First-principles data

With DFT-r2SCAN, we obtain for Rb2Li2HfO4 (space group C2/m) a cohesive energy with SOC of 4.89 eV per atom.